According to r2SCAN meta-GGA, NiPt3Si8 (space group Pm-3m, No. 221) (remark: doubtful) has a ΔE_mix vs. Fm-3m NiSi2 and Fm-3m PtSi2 of 21.82 meV per atom.

At the RPA@r2SCAN level, NiPtSi4 (space group P4/mmm, No. 123) shows a ΔE_mix vs. Fm-3m NiSi2 and Fm-3m PtSi2 of 26.44 meV per atom.